DFT results

With r2SCAN+rVV10, we obtain for the W_2 cluster on NH2/H-terminated Si(100)-(2×1) (one NH2 and one H per dimer, all NH2 on the same side of the dimer row) (lowest-energy configuration found, surface reaction allowed) (remark: this method missed its lab check; an atom lies within the surface; may include a change of the surface itself; includes the cost of raising sunken adatoms to the surface; it reacts with the surface, and a lower structure may well be missing) a per-atom dissociation energy of the supported cluster into isolated adatoms of 0.84 eV.